Simulation summary

Crystal; Space group; System; Method; Remark; Result
La₂SbO₂; I4/mmm; -; r2SCAN; -; D(E) averaged from about 0.2 eV below to about 0.2 eV above EF 0.167 states/eV per atom
Ir-Co-Ni compound IrCo₄Ni₂; R3m; -1% biaxial strain in the (0001) plane; BEEF-vdW; -; "D(E) averaged from about 0.2 eV below to about 0.2 eV above EF 1.149 states/eV per atom; spin polarization near the Fermi level -51.00 %; maximum site-projected spin moment 1.724 μB"
Mo-Al compound MoAl₈; I4/mmm; -; r2SCAN+D3(BJ); -; D(E) averaged from about 0.2 eV below to about 0.2 eV above EF 0.465 states/eV per atom
niobium bismuth sulfide (Nb₂BiS₆); C2/m; -0.5% biaxial strain in the (001) plane; r2SCAN; -; "D(E) averaged from about 0.2 eV below to about 0.2 eV above EF 0.143 states/eV per atom; strain energy per atom 0.548 meV/atom; average in-plane normal stress (+ tensile, − compressive) -0.690 GPa"
calcium palladium ruthenium germanide (CaPdRuGe₂); I4̄m2; -; PBEsol; -; D(E) averaged from about 0.2 eV below to about 0.2 eV above EF 0.353 states/eV per atom
Rb4Al5In; Imm2; +1% biaxial strain in the (001) plane; PBEsol+D3; -; D(E) averaged from about 0.2 eV below to about 0.2 eV above EF 0.093 states/eV per atom
samarium iron carbide (SmFe₂C₂); I4/mmm; -; PBEsol+SOC; -; "D(E) averaged from about 0.2 eV below to about 0.2 eV above EF 1.912 states/eV per atom; maximum site-projected spin moment 5.342 μB; largest magnitude of the atomic orbital moment μL 1.591 μB"
Ge₂PbC₂; C2/m; -; r2SCAN; doubtful: the k-mesh, or the interpolation on it, may be too coarse; D(E) averaged from about 0.2 eV below to about 0.2 eV above EF 0.301 states/eV per atom
Sc-Ag-Zn compound Sc₂AgZn; Cmcm; -; PBEsol; -; D(E) averaged from about 0.2 eV below to about 0.2 eV above EF 0.855 states/eV per atom
W₂Si₃Ge; Amm2; -; LAK; -; D(E) averaged from about 0.2 eV below to about 0.2 eV above EF 0.072 states/eV per atom
chromium cobalt palladium nitride (CrCo₂PdN); P4/mmm; +2.4% uniaxial strain along [001], other dimensions held; PBEsol; doubtful: two programs disagree under PBEsol; "D(E) averaged from about 0.2 eV below to about 0.2 eV above EF 1.168 states/eV per atom; spin polarization near the Fermi level 5.43 %; maximum site-projected spin moment 1.871 μB; strain energy per atom 8.131 meV/atom; uniaxial stress (+ tensile, − compressive) 9.846 GPa"
LaTiNi2Ge2; P-3m1; +3% biaxial strain in the (0001) plane; WC; -; D(E) averaged from about 0.2 eV below to about 0.2 eV above EF 0.731 states/eV per atom
Ag-Al compound Ag₇Al; Fm3̄m; -; SG4; -; D(E) averaged from about 0.2 eV below to about 0.2 eV above EF 0.208 states/eV per atom
Nb-Mo-Ru-Ir compound NbMoRuIr; F4̄3m; -; PBEsol; -; "D(E) averaged from about 0.2 eV below to about 0.2 eV above EF 1.654 states/eV per atom; mean carrier speed at the Fermi energy 2.513 10⁵ m/s; spin polarization near the Fermi level -7.20 %; maximum site-projected spin moment 0.155 μB"
D019 MoCo₃; P6₃/mmc; -0.5% biaxial strain in the (0001) plane; LDA; -; "D(E) averaged from about 0.2 eV below to about 0.2 eV above EF 1.066 states/eV per atom; maximum site-projected spin moment 0.000 μB"
Ta-Al compound TaAl₈; I4/mmm; on the lattice of CrAl8; TASK; -; D(E) averaged from about 0.2 eV below to about 0.2 eV above EF 0.478 states/eV per atom
ZrMoS₂Te₂; P6̄m2; on the lattice of TiMoS2Te2; LDA; -; D(E) averaged from about 0.2 eV below to about 0.2 eV above EF 0.756 states/eV per atom
Ba-Mg-Zn compound BaMgZn₂; R3m; -; LDA; -; "D(E) averaged from about 0.2 eV below to about 0.2 eV above EF 0.741 states/eV per atom; mean carrier speed at the Fermi energy 3.989 10⁵ m/s"
Fe-Hg compound Fe₅Hg; Cmmm; -; LDA; -; "D(E) averaged from about 0.2 eV below to about 0.2 eV above EF 0.900 states/eV per atom; spin polarization near the Fermi level -25.01 %; maximum site-projected spin moment 2.397 μB"
Nb-Co-Pt compound Nb₂Co₄Pt₃; P3̄m1; -; PBEsol; -; "D(E) averaged from about 0.2 eV below to about 0.2 eV above EF 1.307 states/eV per atom; spin polarization near the Fermi level -45.06 %; maximum site-projected spin moment 1.320 μB; magnetocrystalline anisotropy energy (positive for an easy axis) -0.249 meV/atom; Ku -2.983 MJ/m³; local orbital moment on the most magnetic species 0.024 μB"
niobium sulfide (NbS₂); P6̄m2; -; r2SCAN+D3(BJ); -; "D(E) averaged from about 0.2 eV below to about 0.2 eV above EF 0.875 states/eV per atom; mean carrier speed at the Fermi energy 2.357 10⁵ m/s"
ZrTe2; P63mc; +2.4% uniaxial strain along [11-20]; HSE06+D3(BJ); -; D(E) averaged from about 0.2 eV below to about 0.2 eV above EF 0.139 states/eV per atom
Sc-Pd-Cu-Ni compound ScPdCu₃Ni; R3m; +0.5% biaxial strain in the (0001) plane; r2SCAN; -; "D(E) averaged from about 0.2 eV below to about 0.2 eV above EF 0.415 states/eV per atom; strain energy per atom 0.521 meV/atom; average in-plane normal stress (+ tensile, − compressive) 1.301 GPa"
Hf-Ni-Ga compound HfNiGa; P6̄2m; -3% biaxial strain in the (0001) plane; MVS; -; D(E) averaged from about 0.2 eV below to about 0.2 eV above EF 0.413 states/eV per atom
RbAuF4; P4/mmm; at 2.5 GPa; HSE06; -; D(E) averaged from about 0.2 eV below to about 0.2 eV above EF 0.091 states/eV per atom
V-Pd-Cu compound V₃PdCu; I4mm; +3% biaxial strain in the (001) plane, other dimensions held; MS1; -; D(E) averaged from about 0.2 eV below to about 0.2 eV above EF 0.836 states/eV per atom
gold nickel phosphide (AuNiP); P4/nmm; on the lattice of RhNiP; HSE06; -; D(E) averaged from about 0.2 eV below to about 0.2 eV above EF 0.404 states/eV per atom
titanium zinc nitride (Ti₂ZnN); P6₃/mmc; -; r2SCAN; -; D(E) averaged from about 0.2 eV below to about 0.2 eV above EF 0.494 states/eV per atom
Cd-Pd-Ga-Al compound Cd₄Pd₂GaAl; P6̄m2; +2.4% biaxial strain in the (0001) plane, other dimensions held; r2SCAN+rVV10; -; D(E) averaged from about 0.2 eV below to about 0.2 eV above EF 0.234 states/eV per atom
TlTe2; C2/m; -; WC; -; D(E) averaged from about 0.2 eV below to about 0.2 eV above EF 0.188 states/eV per atom
Sm-Co-Sn compound SmCoSn; P4/nmm; -; r2SCAN; -; "D(E) averaged from about 0.2 eV below to about 0.2 eV above EF 1.633 states/eV per atom; spin polarization near the Fermi level 54.28 %; maximum site-projected spin moment 5.292 μB"
Mn-Ag-Cu-Al compound MnAgCuAl; F4̄3m; +1% biaxial strain in the (001) plane; LDA; -; "D(E) averaged from about 0.2 eV below to about 0.2 eV above EF 0.348 states/eV per atom; mean carrier speed at the Fermi energy 7.432 10⁵ m/s; spin polarization near the Fermi level -5.55 %; maximum site-projected spin moment 3.329 μB; magnetocrystalline anisotropy energy (positive for an easy axis) 0.002 meV/atom; Ku 0.022 MJ/m³"